At the MS2 level, a 2D form of GST124 (remark: doubtful) shows a valence band maximum below the vacuum level of 5.07 eV. According to PBE+rVV10L, a sheet of GeInSbTe4 (remark: doubtful) has a valence band maximum below the vacuum level of 5.29 eV. According to r2SCAN+rVV10, a 2D form of indium monosulfide has a valence band maximum below the vacuum level of 5.99 eV. According to DFT-PBEsol, a 2D form of gallium telluride has a valence band maximum below the vacuum level of 5.01 eV. According to HSE06@PBE, a 2D form of arsenic trisulfide (in the As$_{2}$Se$_{3}$ lattice) has a valence band maximum below the vacuum level of 5.95 eV. According to BLYP, a 2D form of TiSTe (uniaxial strain of +3% parallel to the shortest primitive vector) (remark: doubtful) has a valence band maximum below the vacuum level of 4.69 eV. According to HSE06+D3(BJ), a 2D form of gallium triiodide (in the InI$_{3}$ lattice) has a valence band maximum below the vacuum level of 7.16 eV. According to PBE0@PBE, a sheet of W2S3Se (+2% biaxial strain in its plane) (remark: doubtful) has a valence band maximum below the vacuum level of 6.27 eV. According to DFT-PBEsol, a 2D form of Sb$_{2}$SeTe$_{2}$ (under an in-plane biaxial strain of +2.25%) (remark: doubtful) has a valence band maximum below the vacuum level of 5.62 eV. According to DFT-PBEsol, a 2D form of BiSbSeTe$_{2}$ (under an in-plane biaxial strain of +3%) (remark: doubtful) has a valence band maximum below the vacuum level of 5.42 eV. According to DFT-r2SCAN, a sheet of Mo2SSe3 (+1.6% biaxial strain in its plane) (remark: doubtful) has a valence band maximum below the vacuum level of 5.82 eV. At the HSE06@PBE level, a 2D form of ordered W$_{0.75}$Mo$_{0.25}$S$_{2}$ (in-plane uniaxial ε = +2%, ⊥ shortest lattice translation, other dimensions kept constant) shows a valence band maximum below the vacuum level of 5.96 eV.